When the reaction Si2H6* → SiH3SiH2* + H* on Cu(111) is calculated with optB88-vdW//rev-vdW-DF2 (remark: the same calculation in rev-vdW-DF2 missed its lab check; an adsorbate has partly split; it probably has a faster way to split), the energy barrier for the surface reaction from the adsorbed initial state is 0.18 eV.
We ran r2SCAN+rVV10//rev-vdW-DF2 on the reaction CH3CCC(CH3)O* → CH3CCCCH3* + O* on Mo(110) (remark: the same calculation in rev-vdW-DF2 missed its lab check) and found that its energy barrier for the surface reaction from the adsorbed initial state is 0.27 eV and its apparent activation barrier, referenced to the gas-phase reactant is -5.12 eV.